Simulation summary

Q: What does HSE06+D3 give for AgGa2P5 (space group I-42m)?
A: The formation energy is -0.18 eV/atom.